P-doped amorphous SiO2 (PSG) with eight Si atoms for every P atom (simulation cell Si32P4O74), reaction P=O + H2O → P(OH)-OH of one molecule with one P=O bond, at one 1.45 Å bond picked for a low transition state and for a low product, with the attacked P bonded to 4 O, and the double bond's O to 1 P by r2SCAN+rVV10 (remark: this method missed its lab check on reaction energies; the glass is a bond-switching model) -> reaction Gibbs energy at 25 °C and 1 bar partial pressure of each gas 0.44 eV, reaction Gibbs energy at 400 °C and 1 bar partial pressure of each gas 1.09 eV, reaction Gibbs energy at 900 °C and 1 bar partial pressure of each gas 1.91 eV
amorphous SiBCN with 8 at.% H (Si28B24N54C8H10 model), reaction B-C + H2 → B-H + H-C of one molecule with one B-C bond, at one 1.42 Å bond picked for a low product, with the attacked B bonded to 1 N and 1 C, and the leaving C to 1 B and 2 Si at angles of 117° and 125° to the bond by r2SCAN+rVV10 (remark: this method missed its lab check on reaction energies; the glass is a bond-switching model; other bonds change too; this glass's gap and easiest reactions may be those of defects; the attacked bond doesn't fully break) -> reaction Gibbs energy at 25 °C and 1 bar partial pressure of each gas -0.65 eV, reaction Gibbs energy at 400 °C and 1 bar partial pressure of each gas -0.12 eV, reaction Gibbs energy at 900 °C and 1 bar partial pressure of each gas 0.61 eV
silicon-rich hydrogenated amorphous silicon nitride (SiN:H) with 13% H (modelled as Si52N56H16), reaction Si-H + HF → Si-F + H2 of one molecule with one Si-H bond, at one 1.49 Å bond picked for a low transition state, with the attacked Si bonded to 1 H, 2 N and 1 Si, and the leaving H to 1 Si by r2SCAN+rVV10 (remark: this method missed its lab check on reaction energies; the glass is a bond-switching model) -> ΔG_rxn (25 °C, gas-phase byproduct, each gas at 1 bar) -1.55 eV, ΔG_rxn (400 °C, gas-phase byproduct, each gas at 1 bar) -1.47 eV, ΔG_rxn (900 °C, gas-phase byproduct, each gas at 1 bar) -1.39 eV
amorphous Ta2O5, reaction Ta-O + NH3 → Ta-NH2 + H-O of one molecule with one Ta-O bond, at one 2.04 Å bond picked for a low transition state, with the attacked Ta bonded to 6 O, and the leaving O to 2 Ta at an angle of 159° to the bond by r2SCAN+rVV10 (remark: this method missed its lab check on reaction energies; a learned potential made the glass; other bonds change too; the search is unsure in glasses with a metal; the attacked bond doesn't fully break; includes a lasting rearrangement of the glass) -> reaction Gibbs energy at 25 °C and 1 bar partial pressure of each gas 0.34 eV, reaction Gibbs energy at 400 °C and 1 bar partial pressure of each gas 1.00 eV, reaction Gibbs energy at 900 °C and 1 bar partial pressure of each gas 1.84 eV
amorphous organosilicate dielectric (SiCOH) containing one -CH3 group per silicon atom (simulated as Si22C22O33H66), reaction Si-O + HBr → Si-Br + H-O of one molecule with one Si-O bond, at one 1.64 Å bond picked for a low transition state, with the attacked Si bonded to O at 1.62, O at 1.64, O at 1.65 and C at 1.84 Å, and the leaving O to 2 Si at an angle of 127° to the bond by r2SCAN+rVV10 (remark: this method missed its lab check on reaction energies; the glass is a bond-switching model) -> reaction Gibbs energy at 25 °C and 1 bar partial pressure of each gas 0.71 eV, reaction Gibbs energy at 400 °C and 1 bar partial pressure of each gas 1.26 eV, reaction Gibbs energy at 900 °C and 1 bar partial pressure of each gas 1.95 eV